[r²SCAN on r²SCAN+rVV10 geometries] bare Cu(111) surface, surface Cu atom (bonded to H and 9 Cu, and to Si of the adsorbate; 0.1 Å above the adsorbate-free surface's top heavy atom; one of 2 alike) beside intact adsorbed SiH2Me2, θ = 1.14 nm⁻²: Bader charge of Cu (ground state) = -0.01 e, Bader charge of Cu (with the core hole, counting its charge) = 0.50 e